First-principles data

Compound	System	Theory	Remark	Result
α-cristobalite SiO₂(101) with a single-silanol density of 4.9 nm⁻²	band of the bend of CH bonded to two C and Hf (mixed with the C-C stretch of CH bonded to two C and Hf; the 3rd highest in wavenumber of 6 such; 4 modes per cell) at the reacting site after the step O-H* + HfCp2Me2 → O-Hf(C5H5)2Me* + CH4, 1.6 nm² supercell	r2SCAN+rVV10	not checked against measurements; the product may have lower forms	infrared intensity I⊥ (per cell, field perpendicular to the surface plane) 8.1 km/mol
otherwise H-terminated Si(110)	band of the umbrella of GeH3 bonded to Ge (mixed with the umbrella of GeH3 bonded to Si; one mode per cell) at the reacting site after the step Ge2H6(g) → GeH3* + GeH3* (at two bonded surface atoms (bare Si and bare Ge)), 1.3 nm² supercell	GGA-PBEsol	not checked against measurements; the product may have lower forms; rough, from few k-points	total in-plane IR intensity per cell (both components added) 340 km/mol
Si₀.₅Ge₀.₅(100) surface with OH on the dimer Si and H on the dimer Ge, in a zigzag pattern along each row	band of the rock of CH3 bonded to N (mixed with the antisymmetric deformation of CH3 bonded to N; the highest in wavenumber of 3 such; 3 modes per cell) at the reacting site after the step O-H* + Hf(NMe2)4 → O-Hf(NMe2)3* + HNMe2, 1.2 nm² supercell	r2SCAN+rVV10	not checked against measurements; one random arrangement of the alloy; the product may have lower forms	infrared intensity I⊥ (per cell, field perpendicular to the surface plane) 11 km/mol
bare W(110)	band of the antisymmetric N-C stretch of CH3 bonded to N (mixed with the rock of CH3 bonded to N; the higher in wavenumber of 2 such; one mode per cell) at the reacting site after the step SiMe3(NMe2) → SiMe3* + NMe2*, 1.1 nm² cell	GGA-PBEsol	not checked against measurements; the product may have lower forms	infrared intensity I⊥ (per cell, field perpendicular to the surface plane) 0.0 km/mol
clean (-111) surface of HfO₂ in the monoclinic phase	band of the rock of CH3 bonded to Si (mixed with the antisymmetric Si-C stretch of CH3 bonded to Si; the 2nd highest in wavenumber of 3 such; 2 modes per cell) at the reacting site after the step SiMe3Cl → SiMe3* + Cl*, 1.3 nm² supercell	GGA-PBEsol	not checked against measurements; the product may have lower forms	infrared intensity I⊥ (per cell, field perpendicular to the surface plane) 0.6 km/mol
hydroxylated h-La₂O₃(0001) slab carrying 10.0 OH groups per nm²	band of the O-H stretch of weakly hydrogen-bonded OH bonded to three La (one mode per cell) at the reacting site after the step O-H* + O-HfCl3* → (O)2HfCl2* + HCl (earlier: HfCl4 binds at O-H and loses Cl as HCl), 1.2 nm² supercell	rev-vdW-DF2	not checked against measurements; one of several forms of this termination; the product may have lower forms	infrared intensity I⊥ (per cell, field perpendicular to the surface plane) 20 km/mol
hydrogen-terminated germanium (100)-(2×1) with one hydrogen atom at each end of every dimer	band of the skeletal bend at N bonded to two C and Ge (mixed with the Ge-N stretch of N bonded to two C and Ge; skeletal bend at Ge bonded to three Ge and N; one mode per cell) at the reacting site after the step Ge-H* + SiMe3(NMe2) → Ge-NMe2* + SiHMe3, 1.3 nm² supercell	GGA-PBEsol	not checked against measurements; the product may have lower forms	infrared intensity I⊥ (per cell, field perpendicular to the surface plane) 1.6 km/mol
adsorbate-free Al(111)	band of the skeletal bend at C bonded to Mo and O (mixed with the skeletal bend at Mo bonded to three Al and five C; the highest in wavenumber of 4 such; 3 modes per cell) at the reacting site after the step Mo(CO)6 → Mo(CO)5* + CO*, 1.1 nm² supercell	r2SCAN+rVV10	not checked against measurements; the product may have lower forms	infrared intensity I⊥ (per cell, field perpendicular to the surface plane) 77 km/mol
bare Cu(111)	band of the bend of CH bonded to two C (mixed with the skeletal bend at C bonded to two C and N; the 8th highest in wavenumber of 8 such; one mode per cell) at the reacting site after the step aniline → NHPh* + H* (aniline dissociates at a bond to H), 0.9 nm² cell	r2SCAN+rVV10	not checked against measurements; the product may have lower forms	infrared intensity I⊥ (per cell, field perpendicular to the surface plane) 37 km/mol
(110) surface of GaAs with one OH group bonded to each outermost gallium and one hydrogen atom to each outermost arsenic	band of the O-H stretch of weakly hydrogen-bonded OH bonded to Ga (one mode per cell) at the reacting site after the step O-H* + MoO2Cl2 → O-MoO2Cl* + HCl, 1.4 nm² supercell	r2SCAN+rVV10	not checked against measurements; the product may have lower forms	infrared intensity I⊥ (per cell, field perpendicular to the surface plane) 4.3 km/mol
adsorbate-free Ir(111)	band of the bend of CH bonded to two C and Ru (mixed with the C-C stretch of CH bonded to two C and Ru; the highest in wavenumber of 5 such; one mode per cell) at the reacting site after the step Ru(EtCp)2 → C14H17Ru* + H* (Ru(EtCp)2 dissociates at a C-H bond of an ethyl's CH3), 1.0 nm² supercell	GGA-PBEsol	not checked against measurements; the product may have lower forms	infrared intensity I⊥ (per cell, field perpendicular to the surface plane) 0.7 km/mol
hydroxylated monoclinic ZrO2(-111), with 4.5 bridging OH per nm²	band of the Zr-O stretch of O bonded to Hf and Zr (mixed with the antisymmetric Zr-O stretch of O bonded to Hf and three Zr; one mode per cell) at the reacting site before the step O-H* + O-HfCl3* → (O)2HfCl2* + HCl (earlier: HfCl4 binds at O-H and loses Cl as HCl), 1.3 nm² cell	GGA-PBEsol	not checked against measurements; less sure, as it couples to atoms that were held	infrared intensity I⊥ (per cell, field perpendicular to the surface plane) 23 km/mol